two-atom system of uncharged Li and Ne in free space, ΔE = E_pair − ΣE_atom, lowest electronic state identified
functional: scalar-relativistic LDA
remark: not checked against measurements
pair interaction energy at an interatomic distance of 0.05 Å: 6308.5 eV
pair interaction energy at an interatomic distance of 0.07 Å: 4059.0 eV
pair interaction energy at an interatomic distance of 0.1 Å: 2456.2 eV
pair interaction energy at an interatomic distance of 0.125 Å: 1744.3 eV
pair interaction energy at an interatomic distance of 0.15 Å: 1289.1 eV
pair interaction energy at an interatomic distance of 0.2 Å: 759.9 eV

two-atom system of uncharged K and Rh in free space, ΔE = E_pair − ΣE_atom, lowest electronic state identified
functional: scalar-relativistic Hartree-Fock
remark: not checked against measurements
pair interaction energy at an interatomic distance of 1.2 Å: 49.91 eV
pair interaction energy at an interatomic distance of 1.3 Å: 33.17 eV
pair interaction energy at an interatomic distance of 1.4 Å: 22.15 eV
pair interaction energy at an interatomic distance of 1.5 Å: 14.93 eV
pair interaction energy at an interatomic distance of 1.6 Å: 10.30 eV
pair interaction energy at an interatomic distance of 1.8 Å: 5.525 eV